DFT results

compound, space group, functional, calculated band gap [eV]
hexagonal BaCo3Pb2, P6/mmm, LDA, 0.0